Calculations on the etch step (*N)2(*NH)SiH + HF(g) → (*N)2(*NH)SiF + H2(g) (HF replacing H) on NH2/NH-terminated β-Si3N4(0001) (6.0 NH2/nm², 6.0 NH/nm²) (1.50 nm² cell) with r²SCAN+rVV10 (remark: this method missed its lab check on barriers) yield an activation barrier (from the adsorbed state) of 1.58 eV, a transition-state energy (relative to the separated reactants) of 0.96 eV and a reverse barrier (from the adsorbed products) of 2.66 eV.
Calculations on the etch step (*O)3Si(CH3) + HCl(g) → (*O)2SiCl(CH3) + *OH (HCl breaking the Si-O back bond) on a-SiO2 surface at a coverage of 4.1 Si-CH3 nm⁻² (at the Si that starts bonded to O at 1.62, O at 1.64, O at 1.67 and C at 1.85 Å, whose 1.62 Å bond breaks, 1.45 nm² cell) with HSE06-D3(BJ)//r²SCAN+rVV10 with a ωB97M-V cluster correction (remark: r2SCAN+rVV10 missed its lab check on barriers; a higher saddle may lie on the way; may include the release of crowding strain; one patch of a glass that a learned potential made; one site of one small amorphous model; the saddle covers only part of the step) yield an activation barrier (from the adsorbed state) of 1.21 eV, a transition-state energy (relative to the separated reactants) of 0.91 eV and a reverse barrier of 0.26 eV.
With rev-vdW-DF2 on r²SCAN+rVV10 geometries, we obtain for the reaction P=O + NH3 → P(NH2)-OH of one molecule with one P=O bond in phosphosilicate glass (P/Si molar ratio 0.125, simulated as Si32P4O74) (at one 1.45 Å bond picked for a low transition state and for a low product, with the attacked P bonded to 4 O, and the double bond's O to 1 P) (remark: barely checked against measurements; the glass is a bond-switching model; other bonds change too; probably about 0.2 eV too low, to judge by coupled cluster on molecules; includes the molecule's move from another atom, where it may react more easily) an activation barrier (from the molecule's lowest state beside the bond) of 1.92 eV.
With r²SCAN on r²SCAN+rVV10 geometries, we obtain for the reaction Si-Si + NH3 → Si-NH2 + H-Si of one molecule with one Si-Si bond in amorphous SiO_x (x = 1.5) in a supercell of composition Si44O66 (at the bond with the lowest transition state found) (remark: barely checked against measurements; the glass is a bond-switching model; probably about 0.2 eV too low, to judge by coupled cluster on molecules) an activation barrier (from the molecule's lowest state beside the bond) of 1.21 eV.
Calculations on the etch step *Mo + *OH + HF(g) → *Mo-F + H2O(g) (HF turning OH into H2O; once the site has reacted with 1 HF) on Mo(110), with half a layer of O in threefold hollows (2×1) (1.12 nm² cell) with rev-vdW-DF2//r²SCAN+rVV10 (remark: not checked against measurements; a lower path may exist) yield an activation barrier (from the adsorbed state) of 0.36 eV, a transition-state energy (relative to the separated reactants) of -0.18 eV and a reverse barrier (from the adsorbed products) of 0.04 eV.
With rev-vdW-DF2//r²SCAN+rVV10, we obtain for the reaction BH3(g) → BH2* + H* (dissociative adsorption) at the two atoms of one dimer (bare Si and bare Si) on clean Si(001)-2×1 with one Sb atom just underneath the site (2.36 nm² cell) (remark: r2SCAN+rVV10 missed its lab check on barriers; a barrierless path may exist) an activation barrier (from the adsorbed state) of 0.08 eV, a transition-state energy (relative to the separated reactants) of -1.66 eV and a reverse barrier of 0.03 eV.
With r²SCAN+rVV10, we obtain for the reaction O-H* + BuCCH → O-(BuCCH·H)* (BuCCH = 1-hexyne) on amorphous Al2O3 with 7.2 OH per nm² (1.11 nm² cell) (remark: this method missed its lab check on barriers; includes a surface proton's move; one patch of a glass that a learned potential made; other bonds change too; the slab has a lower form) an activation barrier (from the adsorbed state) of 1.40 eV.
Calculations on the etch step *Ti + *OH + HCl(g) → *Ti-Cl + H2O(g) (HCl turning OH into H2O) on TiN(111), with a full layer of O in the places of the next N, and H on one O in three (0.93 nm² cell) with rev-vdW-DF2//r²SCAN+rVV10 (remark: not checked against measurements; a lower path may exist; a structure isn't fully relaxed; a surface atom is also pulled from its site) yield an activation barrier (from the adsorbed state) of 2.26 eV, a transition-state energy (relative to the separated reactants) of 1.73 eV and a reverse barrier (from the adsorbed products) of 0.48 eV.
With r²SCAN+rVV10, we obtain for the reaction H* + H* → H2(g) (recombinative desorption) at the two atoms of one dimer (Ge-H and Sn-H) on otherwise Cl-terminated Ge(001)-(2×1) (2.56 nm² cell) (remark: this method missed its lab check on barriers; the surface rearranged as it relaxed) an activation barrier of 1.75 eV and a reverse barrier (from the adsorbed products) of 0.89 eV.
With HSE06-D3(BJ)//r²SCAN+rVV10 with a CCSD(T) cluster correction, we obtain for the etch step (*Si)(*SiH)2SiH + HF(g) + HF(g) → (*Si)(*SiH)2SiF + HF(g) + H2(g) (HF replacing H, with a second HF as the proton's relay) on Si(110) with a monolayer of H (one on each outermost Si atom) (1.25 nm² cell) (remark: r2SCAN+rVV10 missed its lab check on barriers) an activation barrier (from the adsorbed state) of 1.72 eV, a transition-state energy (relative to the separated reactants) of 1.34 eV and a reverse barrier (from the adsorbed products) of 2.55 eV.
With HSE06-D3(BJ)//r²SCAN+rVV10, we obtain for the etch step H(g) → H (on its neighbour Ge), with the surface's Ge-Ge parted (the first reaction of H• near the Ge-Ge back bond of (*Ge)2GeCl2; once the site has reacted with 1 Cl2) on dimer-reconstructed Ge(100)-(2×1) surface with each dimer atom capped by one Cl (1.28 nm² cell) (remark: this method missed its lab check on barriers; a lower path may exist; another bond may react more easily; includes the strain of a crowded layer; semilocal DFT tends to lower or remove radicals' barriers; the saddle may be that of another motion) an activation barrier (from the adsorbed state) of 0.05 eV, a transition-state energy (relative to the separated reactants) of 0.02 eV, a reverse barrier of 0.99 eV and an overall barrier (largest rise from any state to a later one) of 0.05 eV.
Calculations on the etch step *Ti + *OH + HCl(g) → *Ti-Cl + H2O(g) (HCl turning OH into H2O; once the site has reacted with 1 HCl) on bare anatase TiO2(101) (1.16 nm² cell) with HSE06-D3(BJ)//r²SCAN+rVV10 (remark: not checked against measurements; the barrier may be largely the molecule's release from another site) yield an activation barrier (from the adsorbed state) of 0.55 eV, a transition-state energy (relative to the separated reactants) of -0.18 eV, a reverse barrier (from the adsorbed products) of 0.56 eV and an overall barrier (largest rise from any state to a later one, desorption included) of 0.69 eV.
With rev-vdW-DF2//r²SCAN+rVV10, we obtain for the reaction SiMe3(NMe2) → C5H14NSi* + H* (by C-H scission; SiMe3(NMe2) = (dimethylamino)trimethylsilane) on clean Cu(111) surface (0.88 nm² cell) (remark: r2SCAN+rVV10 missed its lab check on barriers) an activation barrier (from the adsorbed state) of 0.87 eV and a transition-state energy (relative to the separated reactants) of 0.21 eV.
Calculations on the reaction TaCl5 → TaCl4* + Cl* (dissociative adsorption) on bare Ru(0001) (1.01 nm² cell) with rev-vdW-DF2//r²SCAN+rVV10 (remark: r2SCAN+rVV10 missed its lab check on barriers) yield an activation barrier (from the adsorbed state) of 0.11 eV, a transition-state energy (relative to the separated reactants) of -3.36 eV, a reverse barrier of 0.03 eV and an overall barrier (largest rise from any state to a later one) of 0.11 eV.
With optB88-vdW//r²SCAN+rVV10, we obtain for the reaction C5H13O3Si* + H2O → C5H14O3Si + OH* at a full inhibitor layer of trimethoxy(propyl)silane (bound by Si(nPr)(OMe)3 + H* → SiC5H13O2* + CH4O; 2.5 per nm²) on a-HfO2 with an OH site density of 6.7 sites/nm² (1.19 nm² cell) (remark: r2SCAN+rVV10 missed its lab check on layers' densities and losses; one patch of a glass that a learned potential made) an activation barrier (from the adsorbed state) of 0.83 eV, a transition-state energy (relative to the separated reactants) of 0.20 eV, a reaction energy (from the separated reactants to the adsorbed products) of -0.08 eV, a reaction energy (from the separated reactants to the separated products) of 1.06 eV and a desorption energy of the gaseous product of 1.14 eV.
With HSE06-D3(BJ)//r²SCAN+rVV10 with a ωB97M-V cluster correction, we obtain for the etch step (*C)3SiF + H(g) → (*C)2SiHF + *C• (H• breaking the Si-C back bond, from the Si side) on (0001)-oriented 4H-SiC in which every outermost silicon atom carries one fluorine atom (0.98 nm² cell) (remark: r2SCAN+rVV10 missed its lab check on barriers; a higher saddle may lie on the way; a lower path may exist; on the hexagonally stacked one of this polytype's two terraces; semilocal DFT tends to lower or remove radicals' barriers) an activation barrier (from the adsorbed state) of 1.21 eV, a transition-state energy (relative to the separated reactants) of 1.20 eV, a reverse barrier of 0.22 eV and an overall barrier (largest rise from any state to a later one) of 1.21 eV.
Calculations on the reaction SiH4 → SiH3* + H* (opening one of the surface's Si-Ge bonds) on Si0.5Ge0.5(100)-(2×1), with one Cl on each dimer atom (1.22 nm² cell) with rev-vdW-DF2//r²SCAN+rVV10 (remark: r2SCAN+rVV10 missed its lab check on barriers; one random arrangement of the alloy) yield an activation barrier (from the adsorbed state) of 1.80 eV and a transition-state energy (relative to the separated reactants) of 1.67 eV.
With rev-vdW-DF2//r²SCAN+rVV10, we obtain for the reaction H* + H* → H2(g) (recombinative desorption) at the two atoms of one dimer (Si-H and Si-H) on H-terminated Si(001)-(2×1) with one subsurface As atom directly below the reaction site (2.36 nm² cell) (remark: r2SCAN+rVV10 missed its lab check on barriers) an activation barrier of 2.13 eV.
With PBE0-D3(BJ) on r²SCAN+rVV10 geometries, we obtain for the reaction Si-Si + H2 → Si-H + H-Si of one molecule with one Si-Si bond in hydrogenated amorphous SiC with 42 atomic percent hydrogen (simulated as Si40C44H60) (at the bond with the lowest transition state found) (remark: barely checked against measurements; the glass is a bond-switching model; probably about 0.2 eV too low, to judge by coupled cluster on molecules) an activation barrier (from the molecule's lowest state beside the bond) of 1.51 eV.
With HSE06-D3(BJ)//r²SCAN+rVV10, we obtain for the reaction H* + H* → H2(g) (recombinative desorption) at the two atoms of one dimer (Si-H and Si-H) on H-terminated Si0.25Ge0.75(001)-(2×1), pseudomorphically strained to Si (−3.0%) (2.36 nm² cell) (remark: r2SCAN+rVV10 missed its lab check on barriers; one random arrangement of the alloy) an activation barrier of 2.63 eV and a reverse barrier (from the adsorbed products) of 0.57 eV.
With RPBE//r²SCAN+rVV10, we obtain for the reaction C (second layer) + Ge (top layer) → C (top layer) + Ge (second layer) (direct exchange between the top two layers; the two bonded atoms swap places directly, with no adatom or vacancy to help) on 2×1-reconstructed clean Ge(001) (2.56 nm² cell) (remark: not checked against measurements) an activation barrier of 1.87 eV and a reverse barrier of 1.84 eV.
With r²SCAN+rVV10, we obtain for the reaction N-H* + MoO2Br2 → N-MoO2Br* + HBr on AlN(0001) with θ(NH2) = 0.75 and θ(NH3) = 0.25 per top-layer Al atom (1.00 nm² cell) (remark: this method missed its lab check on barriers; includes a surface proton's move; the polar slab has an unscreened field) an activation barrier (from the adsorbed state) of 0.57 eV.
With RPBE//r²SCAN+rVV10, we obtain for the reaction MoCp2H2 → MoH(C5H5)2* + H* (MoCp2H2 = bis(cyclopentadienyl)dihydridomolybdenum) on bare Co(0001) (0.84 nm² cell) (remark: r2SCAN+rVV10 missed its lab check on barriers; crowded by its periodic images; the adsorbed molecule has a nearly broken bond) an activation barrier (from the adsorbed state) of 0.39 eV.